formula  system  functional  remark  result
InGaZnO4 quenched into the amorphous state at 270 K ps⁻¹  In atom (neighbours O at 2.07, 2.11, 2.22 and 2.36 Å; nearest metal Zn at 2.91 Å; 1.77 Å from the defect) with the most spin in its sphere at an O vacancy (charge +1; the missing O was bonded to 1 In and 3 Zn; nearest metals In at 1.8 Å, Zn at 2.2 Å, Zn at 2.4 Å, Zn at 2.5 Å and Ga at 3.5 Å)  HSE06 on r2SCAN geometries  not checked against measurements; a learned potential made the glass; it may ionize in a larger cell; this method's Ga and In couplings were 30 to 70% too small in two measured radicals; the isotropic part lacks core polarization; this form is never the stable one in HSE06  isotropic hyperfine constant A_iso of ¹¹⁵In 3631 MHz; A_min(¹¹⁵In) (hyperfine principal value of smallest magnitude) 3547 MHz; principal ¹¹⁵In hyperfine coupling constant of intermediate magnitude 3554 MHz; principal value of A(¹¹⁵In) with the largest magnitude 3793 MHz
a-In–Ga–Zn–O with cation ratio In:Ga:Zn = 3:1:1  In atom (neighbours O at 2.06, 2.13, 2.16, 2.19 and 2.22 Å; nearest metal In at 3.22 Å; 2.58 Å from the defect) at an O vacancy holding one H (charge 0; as H on metal; the missing O was bonded to 4 In; nearest metals In at 2.1 Å, In at 2.1 Å, In at 2.6 Å, In at 2.6 Å and In at 2.9 Å)  HSE06 on r2SCAN geometries  not checked against measurements; a learned potential made the glass; it may ionize in a larger cell; this method's Ga and In couplings were 30 to 70% too small in two measured radicals; the isotropic part lacks core polarization; this form is never the stable one in HSE06  isotropic hyperfine constant A_iso of ¹¹⁵In 296 MHz; A_min(¹¹⁵In) (hyperfine principal value of smallest magnitude) 280 MHz; principal ¹¹⁵In hyperfine coupling constant of intermediate magnitude 282 MHz; principal value of A(¹¹⁵In) with the largest magnitude 326 MHz
a-In–Ga–Zn–O with cation ratio In:Ga:Zn = 1:3:6  In atom (neighbours O at 2.08, 2.12, 2.14, 2.14 and 2.20 Å; nearest metal Zn at 3.24 Å; 4.13 Å from the defect) at interstitial H (charge 0; as H on metal; nearest metals Zn at 1.7 Å, Zn at 1.7 Å, Ga at 2.5 Å, Zn at 2.9 Å and In at 3.4 Å)  r²SCAN  a learned potential made the glass; the structure isn't a minimum in HSE06; this method's Ga and In couplings were 30 to 70% too small in two measured radicals; the isotropic part lacks core polarization; this form is never the stable one in HSE06  isotropic hyperfine constant A_iso of ¹¹⁵In -16.3 MHz; A_min(¹¹⁵In) (hyperfine principal value of smallest magnitude) -13.3 MHz; principal ¹¹⁵In hyperfine coupling constant of intermediate magnitude -17.5 MHz; principal value of A(¹¹⁵In) with the largest magnitude -18.1 MHz
a-In–Ga–Zn–O with cation ratio In:Ga:Zn = 1:2:1  In atom (neighbours O at 2.05, 2.10, 2.13, 2.16, 2.28 and 2.51 Å; nearest metal Ga at 2.81 Å; 4.12 Å from the defect) at interstitial H (charge 0; as unbonded H; nearest metals Zn at 2.3 Å, Ga at 2.5 Å, Zn at 2.7 Å, Ga at 2.7 Å and In at 2.7 Å)  r²SCAN  a learned potential made the glass; this method's Ga and In couplings were 30 to 70% too small in two measured radicals; the isotropic part lacks core polarization; this form is never the stable one in HSE06  isotropic hyperfine constant A_iso of ¹¹⁵In 143 MHz; A_min(¹¹⁵In) (hyperfine principal value of smallest magnitude) 134 MHz; principal ¹¹⁵In hyperfine coupling constant of intermediate magnitude 134 MHz; principal value of A(¹¹⁵In) with the largest magnitude 160 MHz
amorphous In-Ga-O with In:Ga = 1:2  In atom (neighbours O at 2.11, 2.17 and 2.23 Å; H at 2.11 Å; nearest metal Ga at 3.19 Å; 2.07 Å from the defect) with the most spin in its sphere at an O vacancy holding one H (charge 0; as H on metal; the missing O was bonded to 1 In and 3 Ga; nearest metals Ga at 2.1 Å, In at 2.1 Å, Ga at 2.3 Å, Ga at 2.4 Å and Ga at 3.3 Å)  LAK on r2SCAN geometries  not checked against measurements; a learned potential made the glass; the isotropic part lacks core polarization; this form is never the stable one in HSE06  isotropic hyperfine constant A_iso of ¹¹⁵In 7212 MHz; A_min(¹¹⁵In) (hyperfine principal value of smallest magnitude) 7125 MHz; principal ¹¹⁵In hyperfine coupling constant of intermediate magnitude 7128 MHz; principal value of A(¹¹⁵In) with the largest magnitude 7384 MHz
a-In–Ga–Zn–O with cation ratio In:Ga:Zn = 1:4:1  In atom (neighbours O at 2.04, 2.08, 2.09, 2.13 and 2.16 Å; nearest metal Ga at 2.89 Å; 4.88 Å from the defect) at an O vacancy (charge +1; the missing O was bonded to 1 In, 1 Ga and 1 Zn; nearest metals Ga at 1.7 Å, In at 2.0 Å, Zn at 2.5 Å, Ga at 3.2 Å and Ga at 3.5 Å)  HSE06 on r2SCAN geometries  not checked against measurements; a learned potential made the glass; this method's Ga and In couplings were 30 to 70% too small in two measured radicals; the isotropic part lacks core polarization; this form is never the stable one in HSE06  isotropic hyperfine constant A_iso of ¹¹⁵In 46.4 MHz; A_min(¹¹⁵In) (hyperfine principal value of smallest magnitude) 44.2 MHz; principal ¹¹⁵In hyperfine coupling constant of intermediate magnitude 44.7 MHz; principal value of A(¹¹⁵In) with the largest magnitude 50.3 MHz
a-In–Ga–Zn–O with cation ratio In:Ga:Zn = 10:1:1  In atom (neighbours O at 2.09, 2.10, 2.13, 2.26 and 2.27 Å; nearest metal In at 3.23 Å; 2.27 Å from the defect) at an O vacancy (charge +1; the missing O was bonded to 3 In; nearest metals In at 2.0 Å, In at 2.2 Å, In at 2.3 Å, In at 3.1 Å and In at 3.6 Å)  r²SCAN  not checked against measurements; a learned potential made the glass; it may ionize in a larger cell; this method's Ga and In couplings were 30 to 70% too small in two measured radicals; the isotropic part lacks core polarization; this form is never the stable one in HSE06  isotropic hyperfine constant A_iso of ¹¹⁵In 314 MHz; A_min(¹¹⁵In) (hyperfine principal value of smallest magnitude) 301 MHz; principal ¹¹⁵In hyperfine coupling constant of intermediate magnitude 302 MHz; principal value of A(¹¹⁵In) with the largest magnitude 339 MHz
a-In–Ga–Zn–O with cation ratio In:Ga:Zn = 4:1:1  In atom (neighbours O at 2.09, 2.09, 2.11, 2.14 and 2.17 Å; nearest metal In at 3.14 Å; 2.36 Å from the defect) at an O vacancy (charge +1; the missing O was bonded to 3 In and 2 Zn; nearest metals In at 2.4 Å, Zn at 2.4 Å, In at 2.5 Å, Zn at 2.5 Å and In at 2.6 Å)  r²SCAN  not checked against measurements; a learned potential made the glass; it may ionize in a larger cell; this method's Ga and In couplings were 30 to 70% too small in two measured radicals; the isotropic part lacks core polarization; this form is never the stable one in HSE06  isotropic hyperfine constant A_iso of ¹¹⁵In 89.4 MHz; A_min(¹¹⁵In) (hyperfine principal value of smallest magnitude) 86.1 MHz; principal ¹¹⁵In hyperfine coupling constant of intermediate magnitude 86.4 MHz; principal value of A(¹¹⁵In) with the largest magnitude 95.8 MHz
a-In–Ga–Zn–O with cation ratio In:Ga:Zn = 1:1:2  In atom (neighbours O at 2.03, 2.09, 2.13 and 2.19 Å; nearest metal In at 3.05 Å; 2.3 Å from the defect) at an O vacancy (charge +1; the missing O was bonded to 2 In and 2 Zn; nearest metals Zn at 2.0 Å, In at 2.1 Å, In at 2.3 Å, Zn at 2.4 Å and In at 3.2 Å)  HSE06 on r2SCAN geometries  not checked against measurements; a learned potential made the glass; this method's Ga and In couplings were 30 to 70% too small in two measured radicals; the isotropic part lacks core polarization; this form is never the stable one in HSE06  isotropic hyperfine constant A_iso of ¹¹⁵In 493 MHz; A_min(¹¹⁵In) (hyperfine principal value of smallest magnitude) 477 MHz; principal ¹¹⁵In hyperfine coupling constant of intermediate magnitude 482 MHz; principal value of A(¹¹⁵In) with the largest magnitude 520 MHz
a-In–Ga–Zn–O with cation ratio In:Ga:Zn = 2:3:1  In atom (neighbours O at 2.10, 2.14, 2.14, 2.19, 2.24 and 2.47 Å; nearest metal Zn at 3.01 Å; 4.21 Å from the defect) at an O vacancy (charge +1; the missing O was bonded to 1 In, 1 Ga and 1 Zn; nearest metals In at 1.9 Å, Zn at 2.3 Å, Ga at 2.6 Å, In at 3.0 Å and In at 3.2 Å)  LAK on r2SCAN geometries  not checked against measurements; a learned potential made the glass; the isotropic part lacks core polarization; this form is never the stable one in HSE06  isotropic hyperfine constant A_iso of ¹¹⁵In 59.0 MHz; A_min(¹¹⁵In) (hyperfine principal value of smallest magnitude) 58.3 MHz; principal ¹¹⁵In hyperfine coupling constant of intermediate magnitude 58.7 MHz; principal value of A(¹¹⁵In) with the largest magnitude 59.9 MHz
amorphous In-Zn-O with In:Zn = 1:2  In atom (neighbours O at 2.10, 2.16, 2.20 and 2.37 Å; nearest metal Zn at 2.94 Å; 1.84 Å from the defect) with the most spin in its sphere at an O vacancy (charge +1; the missing O was bonded to 2 In and 2 Zn; nearest metals In at 1.8 Å, Zn at 2.0 Å, In at 2.6 Å, Zn at 3.0 Å and Zn at 3.0 Å)  LAK on r2SCAN geometries  not checked against measurements; a learned potential made the glass; the isotropic part lacks core polarization; this form is never the stable one in HSE06  isotropic hyperfine constant A_iso of ¹¹⁵In 2796 MHz; A_min(¹¹⁵In) (hyperfine principal value of smallest magnitude) 2704 MHz; principal ¹¹⁵In hyperfine coupling constant of intermediate magnitude 2711 MHz; principal value of A(¹¹⁵In) with the largest magnitude 2974 MHz
amorphous In-Ga-O with In:Ga = 1:1  In atom (neighbours O at 2.09, 2.11, 2.16, 2.18 and 2.28 Å; H at 2.44 Å; nearest metal Ga at 3.14 Å; 2.11 Å from the defect) at an O vacancy holding two H (charge +1; as H2; the missing O was bonded to 1 In and 2 Ga; nearest metals Ga at 1.8 Å, In at 2.1 Å, Ga at 3.0 Å, Ga at 3.0 Å and Ga at 3.2 Å)  LAK on r2SCAN geometries  not checked against measurements; a learned potential made the glass; it may ionize in a larger cell; the isotropic part lacks core polarization; this form is never the stable one in HSE06  isotropic hyperfine constant A_iso of ¹¹⁵In 1071 MHz; A_min(¹¹⁵In) (hyperfine principal value of smallest magnitude) 1026 MHz; principal ¹¹⁵In hyperfine coupling constant of intermediate magnitude 1031 MHz; principal value of A(¹¹⁵In) with the largest magnitude 1155 MHz
a-In–Ga–Zn–O with cation ratio In:Ga:Zn = 4:2:3  In atom (neighbours O at 2.05, 2.12, 2.12, 2.15, 2.19 and 2.61 Å; nearest metal Zn at 3.12 Å; 4.78 Å from the defect) at an O vacancy (charge +1; the missing O was bonded to 2 In and 1 Zn; nearest metals In at 2.0 Å, Zn at 2.1 Å, In at 2.2 Å, Ga at 3.5 Å and In at 3.5 Å)  HSE06 on r2SCAN geometries  not checked against measurements; a learned potential made the glass; it may ionize in a larger cell; this method's Ga and In couplings were 30 to 70% too small in two measured radicals; the isotropic part lacks core polarization; this form is never the stable one in HSE06  isotropic hyperfine constant A_iso of ¹¹⁵In 75.1 MHz; A_min(¹¹⁵In) (hyperfine principal value of smallest magnitude) 73.5 MHz; principal ¹¹⁵In hyperfine coupling constant of intermediate magnitude 73.7 MHz; principal value of A(¹¹⁵In) with the largest magnitude 78.1 MHz
a-In–Ga–Zn–O with cation ratio In:Ga:Zn = 1:3:2  In atom (neighbours O at 2.09, 2.14, 2.16, 2.17 and 2.26 Å; nearest metal Zn at 3.03 Å; 5.8 Å from the defect) at an O vacancy holding one H (charge 0; as H on metal; the missing O was bonded to 2 Ga and 1 Zn; nearest metals Ga at 1.7 Å, Zn at 2.0 Å, Ga at 2.8 Å, Ga at 3.3 Å and Ga at 3.3 Å)  r²SCAN  not checked against measurements; a learned potential made the glass; it may ionize in a larger cell; this method's Ga and In couplings were 30 to 70% too small in two measured radicals; the isotropic part lacks core polarization; this form is never the stable one in HSE06  isotropic hyperfine constant A_iso of ¹¹⁵In 71.2 MHz; A_min(¹¹⁵In) (hyperfine principal value of smallest magnitude) 70.6 MHz; principal ¹¹⁵In hyperfine coupling constant of intermediate magnitude 71.3 MHz; principal value of A(¹¹⁵In) with the largest magnitude 71.8 MHz
amorphous In-Zn-O with In:Zn = 1:1  In atom (neighbours O at 2.11, 2.15, 2.26, 2.31 and 2.38 Å; nearest metal Zn at 2.92 Å; 5.19 Å from the defect) with the most spin in its sphere at an O vacancy holding one H (charge 0; as H on metal; the missing O was bonded to 2 In and 2 Zn; nearest metals In at 2.0 Å, Zn at 2.1 Å, In at 2.2 Å, Zn at 2.3 Å and Zn at 3.0 Å)  LAK on r2SCAN geometries  not checked against measurements; a learned potential made the glass; it may ionize in a larger cell; the isotropic part lacks core polarization; this form is never the stable one in HSE06  isotropic hyperfine constant A_iso of ¹¹⁵In 1907 MHz; A_min(¹¹⁵In) (hyperfine principal value of smallest magnitude) 1830 MHz; principal ¹¹⁵In hyperfine coupling constant of intermediate magnitude 1835 MHz; principal value of A(¹¹⁵In) with the largest magnitude 2056 MHz
amorphous In-Ga-O with In:Ga = 3:1  In atom (neighbours O at 2.09, 2.14, 2.14, 2.18, 2.19 and 2.47 Å; nearest metal In at 3.24 Å; 4.74 Å from the defect) at an O vacancy holding one H (charge 0; as H on metal; the missing O was bonded to 2 In and 1 Ga; nearest metals In at 2.0 Å, In at 2.1 Å, In at 3.4 Å, In at 3.5 Å and In at 3.7 Å)  HSE06 on r2SCAN geometries  not checked against measurements; a learned potential made the glass; this method's Ga and In couplings were 30 to 70% too small in two measured radicals; the isotropic part lacks core polarization; this form is never the stable one in HSE06  isotropic hyperfine constant A_iso of ¹¹⁵In 48.5 MHz; A_min(¹¹⁵In) (hyperfine principal value of smallest magnitude) 45.3 MHz; principal ¹¹⁵In hyperfine coupling constant of intermediate magnitude 45.9 MHz; principal value of A(¹¹⁵In) with the largest magnitude 54.2 MHz
amorphous In-Ga-O with In:Ga = 1:5  In atom (neighbours O at 2.14, 2.16, 2.18, 2.20 and 2.25 Å; nearest metal Ga at 2.96 Å; 2.13 Å from the defect) with the most spin in its sphere at an O vacancy (charge +1; the missing O was bonded to 1 In and 2 Ga; nearest metals Ga at 2.1 Å, In at 2.1 Å, Ga at 2.6 Å, Ga at 2.9 Å and Ga at 3.4 Å)  HSE06 on r2SCAN geometries  not checked against measurements; a learned potential made the glass; it may ionize in a larger cell; this method's Ga and In couplings were 30 to 70% too small in two measured radicals; the isotropic part lacks core polarization; this form is never the stable one in HSE06  isotropic hyperfine constant A_iso of ¹¹⁵In 3208 MHz; A_min(¹¹⁵In) (hyperfine principal value of smallest magnitude) 3161 MHz; principal ¹¹⁵In hyperfine coupling constant of intermediate magnitude 3163 MHz; principal value of A(¹¹⁵In) with the largest magnitude 3301 MHz
a-In–Ga–Zn–O with cation ratio In:Ga:Zn = 5:1:6  In atom (neighbours O at 2.06, 2.09, 2.22, 2.23 and 2.35 Å; nearest metal Zn at 3.26 Å; 2.27 Å from the defect) at an O vacancy (charge +1; the missing O was bonded to 4 In; nearest metals In at 1.7 Å, In at 2.2 Å, In at 2.3 Å, In at 2.4 Å and Zn at 3.7 Å)  r²SCAN  not checked against measurements; a learned potential made the glass; it may ionize in a larger cell; this method's Ga and In couplings were 30 to 70% too small in two measured radicals; the isotropic part lacks core polarization; this form is never the stable one in HSE06  isotropic hyperfine constant A_iso of ¹¹⁵In 236 MHz; A_min(¹¹⁵In) (hyperfine principal value of smallest magnitude) 236 MHz; principal ¹¹⁵In hyperfine coupling constant of intermediate magnitude 236 MHz; principal value of A(¹¹⁵In) with the largest magnitude 237 MHz
amorphous In-Zn-O with In:Zn = 1:5  In atom (neighbours O at 2.07, 2.10, 2.12, 2.21 and 2.27 Å; nearest metal Zn at 2.98 Å; 4.36 Å from the defect) at interstitial H (charge 0; as H on metal; nearest metals Zn at 1.7 Å, Zn at 1.8 Å, Zn at 2.9 Å, Zn at 3.2 Å and Zn at 3.2 Å)  HSE06 on r2SCAN geometries  a learned potential made the glass; this method's Ga and In couplings were 30 to 70% too small in two measured radicals; the isotropic part lacks core polarization; this form is never the stable one in HSE06  isotropic hyperfine constant A_iso of ¹¹⁵In -33.2 MHz; A_min(¹¹⁵In) (hyperfine principal value of smallest magnitude) -31.3 MHz; principal ¹¹⁵In hyperfine coupling constant of intermediate magnitude -33.6 MHz; principal value of A(¹¹⁵In) with the largest magnitude -34.5 MHz
amorphous In-Zn-O with In:Zn = 2:1  metal with the most spin at an O vacancy (charge +1)  HSE06 on r2SCAN geometries  not checked against measurements; a learned potential made the glass; this method's Ga and In couplings were 30 to 70% too small in two measured radicals; the isotropic part lacks core polarization; such forms are almost never the stable ones; most sites may ionize in a larger cell; some sites aren't minima in HSE06  isotropic ¹¹⁵In hyperfine coupling (mean over 11 sites where that is In) 3660 MHz; minimum ¹¹⁵In a_iso across the 11 sites where that metal is indium 2163 MHz; ¹¹⁵In contact hyperfine constant (max over sites where that atom is In, N = 11) 4516 MHz; scatter (1σ) of the isotropic ¹¹⁵In hyperfine coupling (over 11 sites where that is In) 841 MHz; isotropic ¹¹⁵In hyperfine coupling (mean over the 4 sites where it's bonded to 3 O) 4194 MHz; isotropic ¹¹⁵In hyperfine coupling (mean over the 7 sites where it's bonded to 4 O) 3355 MHz
a-In–Ga–Zn–O with cation ratio In:Ga:Zn = 3:1:2  In atom (neighbours O at 2.09, 2.12, 2.15, 2.16 and 2.16 Å; nearest metal In at 3.17 Å; 5.38 Å from the defect) at an O vacancy (charge +1; the missing O was bonded to 1 In, 2 Ga and 1 Zn; nearest metals In at 1.8 Å, Ga at 2.1 Å, Zn at 2.1 Å, Ga at 2.2 Å and In at 3.8 Å)  HSE06 on r2SCAN geometries  not checked against measurements; a learned potential made the glass; it may ionize in a larger cell; this method's Ga and In couplings were 30 to 70% too small in two measured radicals; the isotropic part lacks core polarization; this form is never the stable one in HSE06  isotropic hyperfine constant A_iso of ¹¹⁵In 112 MHz; A_min(¹¹⁵In) (hyperfine principal value of smallest magnitude) 110 MHz; principal ¹¹⁵In hyperfine coupling constant of intermediate magnitude 111 MHz; principal value of A(¹¹⁵In) with the largest magnitude 116 MHz